Calculated properties

Compound; Symmetry; Method; Remark; net spin moment [μB per atom]
Ba2P6S5Si6; C2, No. 5; r2SCAN+rVV10; -; 0.00
KV2F5; Imm2; r2SCAN+U; -; 0.00
GeHLaRu; P4/nmm, No. 129; r2SCAN; -; 0.00
Cs3GaTe3; P-62m, No. 189; r2SCAN+rVV10; -; 0.00
AlKPoTe; I212121, No. 24; HSEsol; -; 0.00
Hf2O5Pb; C2/m, No. 12; r2SCAN; -; 0.00
beta-Li2O3Ti; -; r2SCAN+U; -; 0.00
Cs2GeP2; Ibam, No. 72; r2SCAN; -; 0.00
Ni2SbY5; I4/mcm, No. 140; r2SCAN; -; 0.00
LaNNi3; Pm-3m, No. 221; r2SCAN; -; 0.00
I6MgZr2; P-3m1, No. 164; r2SCAN+rVV10; -; 0.00
Au4Zr; Pnma, No. 62; r2SCAN; -; 0.00
ErS2; P-62m, No. 189; r2SCAN; 4f moments left out; 0.00
Cl5Cs3Hg; I4/mcm, No. 140; r2SCAN+rVV10; -; 0.00
Mn3TiO6; R3; PBE; -; 0.00
Co2P; Fm-3m, No. 225; PBE; -; 0.00